First-principles data

Formula & Symmetry & System & Theory & Remark & Result \\
\hline
HfGeO$_{4}$ (hafnium germanate) & Cmmm & - & PBEsol & - & hole mass (harmonic mean over directions) 1.675 m_e \\
CuCsO$_{2}$ & Cmcm & - & TPSS & doubtful & hole mass (harmonic mean over directions) 3.672 m_e \\
Sn$_{3}$S$_{4}$Se$_{2}$ & - & freestanding sheet, +0.5% biaxial strain in its plane & PBE & - & hole mass (harmonic mean over directions) 0.473 m_e \\
CaHfS3 & P3m1 & - & PBEsol & - & hole mass (harmonic mean over directions) 0.566 m_e; shear modulus (Hill average) 23.34 GPa; Young's modulus (Hill average) 63.19 GPa; elastic constant C11 116.8 GPa; elastic constant C12 77.22 GPa \\
TiZr$_{6}$GeO$_{16}$ & C2 & -3.6% biaxial strain in the (001) plane, other dimensions held & r²SCAN & - & hole mass (harmonic mean over directions) 1.820 m_e; mean in-plane stress, positive in tension -20.45 GPa \\
MgZnSi2O6 & C2/c & +0.75% shear strain between [100] and [010] & PBE & doubtful & hole mass (harmonic mean over directions) 6.088 m_e \\
AgPO$_{3}$ (silver metaphosphate) & Fd$\bar{3}$m & - & PBE & doubtful: the gap is so narrow that the bands may be inverted & hole mass (harmonic mean over directions) 1.583 m_e \\
BiKO$_{2}$ & R$\bar{3}$m & at 7.5 GPa & BLYP & doubtful & hole mass (harmonic mean over directions) 2.196 m_e \\
PbHgSSe & P3m1 & - & PBE & - & hole mass (harmonic mean over directions) 0.535 m_e \\
ordered In$_{0.5}$Al$_{1.5}$O$_{3}$ & R3 & - & PBEsol & - & hole mass (harmonic mean over directions) 2.059 m_e; shear modulus (Hill average) 116.6 GPa; Young's modulus (Hill average) 296.0 GPa; elastic constant C11 407.7 GPa; elastic constant C12 160.4 GPa \\
Sc2GaAl2As5 & Imm2 & - & LDA & - & hole mass (harmonic mean over directions) 0.407 m_e \\
NbPb$_{2}$ScO$_{6}$ & P4/mmm & - & revPBE & doubtful & hole mass (harmonic mean over directions) 0.480 m_e \\